[PET-OMat-S (machine-learned potential)] Ni3In (I4/mmm) (remark: without LO-TO splitting): highest Γ-point phonon frequency = 251 cm⁻¹
[AM05] tetragonal Li2CdSiTe4 (I-42m, tetragonal) (remark: without LO-TO splitting): highest Γ-point phonon frequency = 374 cm⁻¹
[MACE-MPA-0 (machine-learned potential)] K2NbCl2Br4 (C2/m) (remark: without LO-TO splitting): highest Γ-point phonon frequency = 278 cm⁻¹
[MACE-MPA-0 (machine-learned potential)] orthorhombic In3Rh (Pnma, orthorhombic) (remark: without LO-TO splitting): highest Γ-point phonon frequency = 189 cm⁻¹
[DFT (PBEsol)] orthorhombic RhPt3Nb4 (Pmmm, orthorhombic) (remark: without LO-TO splitting): highest Γ-point phonon frequency = 251 cm⁻¹
[PET-OMat-S+D3(BJ) (machine-learned potential)] C6H6N2O2 (Pna21), at 4 GPa (remark: without LO-TO splitting): highest Γ-point phonon frequency = 3333 cm⁻¹
[DFT (r2SCAN)] orthorhombic InBPAs (Pmn2_1, orthorhombic) (remark: without LO-TO splitting): highest Γ-point phonon frequency = 680 cm⁻¹
[hybrid DFT (HSE06)] orthorhombic TiTe3Se (Ama2, orthorhombic) (remark: without LO-TO splitting): highest Γ-point phonon frequency = 284 cm⁻¹
[PET-OMat-S (machine-learned potential)] tetragonal Pd9MnW2 (P4/mmm, tetragonal) (remark: without LO-TO splitting): highest Γ-point phonon frequency = 206 cm⁻¹
[MACE-MPA-0 (machine-learned potential)] hexagonal TlBa2PCl2 (P-6m2, hexagonal), uniaxial strain ∥ [1-100]: -0.75% (remark: without LO-TO splitting): highest Γ-point phonon frequency = 237 cm⁻¹
[DFT (PBEsol)] hexagonal Bi2PdZr6 (P-62m, hexagonal) (remark: without LO-TO splitting): highest Γ-point phonon frequency = 206 cm⁻¹
[DFT (PBEsol)] SrY2Te4 (P2/m) (remark: without LO-TO splitting): highest Γ-point phonon frequency = 189 cm⁻¹